Crystal	Case	Functional	Remark	Result
gas-phase reaction HfCp2Cl2 + H2O → HfCpCl2(OH) + CpH	-	r²SCAN-D4//PBE0-D3(BJ)	not checked against measurements	ΔH$_{rxn}$ at 298 K -0.2 kJ mol⁻¹
the gas-phase reaction TaH5 + NH3 → TaH4(NH2) + H2	-	ωB97M(2)//PBE0-D3(BJ)	not checked against measurements	ΔH$_{rxn}$ at 298 K -148.4 kJ mol⁻¹
gas-phase reaction TiCp2Cl2 + HF → TiCpFCl2 + CpH	-	r²SCAN-D4//PBE0-D3(BJ)	not checked against measurements	ΔH$_{rxn}$ at 298 K -62.4 kJ mol⁻¹
the gas-phase reaction Al(CH3CH(CH2)CH3)2(Me-amd) → AlH(CH3CH(CH2)CH3)(Me-amd) + CH3C(CH2)CH3	Me-amd: N,N'-dimethylacetamidinate	ωB97M(2)//PBE0-D3(BJ)	not checked against measurements	Δ$_{r}$H(298 K) 104.6 kJ mol⁻¹
the gas-phase reaction SiI3OCH3 → SiHI3 + HCHO	-	optB88-vdW//PBE0-D3(BJ)	not checked against measurements	Δ$_{r}$H(298 K) 182.1 kJ mol⁻¹
gas-phase protolysis MoCp(CO)2(NO) + HCOOH → Mo(HCOO)(CO)2(NO) + CpH	-	r²SCAN-D4//ωB97X-D3(BJ)	the same calculation in ωB97M-V missed its lab check on transition metals' reaction enthalpies	Δ$_{r}$H(298 K) 84.9 kJ mol⁻¹
gas-phase reaction SiH3(NMe2) + NH3 → SiH3(NH2) + HNMe2	-	ωB97M(2)//PBE0-D3(BJ)	not checked against measurements	ΔH$_{rxn}$ at 298 K 4.4 kJ mol⁻¹
the gas-phase ligand exchange TiCl4 + AlH3 → TiHCl3 + AlH2Cl	-	PBE0-D3(BJ)//ωB97X-D3(BJ)	not checked against measurements	Δ$_{r}$H(298 K) 11.7 kJ mol⁻¹
gas-phase reaction IrH(PF3)4 → IrH(PF3)3 + PF3	-	ωB97M(2)//PBE0-D3(BJ)	not checked against measurements	Δ$_{r}$H(298 K) 175.0 kJ mol⁻¹
gas-phase reaction InCl2(NMe2) → InHCl2 + MeN=CH2	-	PBE0-D3(BJ)	not checked against measurements	ΔH$_{rxn}$ at 298 K 101.5 kJ mol⁻¹; reaction entropy at 298 K and 1 bar 164 J/(mol K)
the gas-phase reaction SiF2(CH3)2 → SiF(CH2)(CH3) + HF	-	ωB97M-V//PBE0-D3(BJ)	not checked against measurements	Δ$_{r}$H(298 K) 393.1 kJ mol⁻¹
gas-phase proton-transfer reaction MoO$_{2}$Cl$_{2}$ + HCOOH → MoO$_{2}$(HCOO)Cl + HCl	-	ωB97M-V//ωB97X-D3(BJ)	this method missed its lab check on transition metals' reaction enthalpies	Δ$_{r}$H(298 K) 18.5 kJ mol⁻¹; ΔG$_{r}$ at 1 bar and 100 °C 28.0 kJ mol⁻¹; ΔG$_{r}$ at 1 bar and 200 °C 30.6 kJ mol⁻¹; ΔG$_{r}$ at 1 bar and 300 °C 33.1 kJ mol⁻¹; ΔG$_{r}$ at 1 bar and 400 °C 35.5 kJ mol⁻¹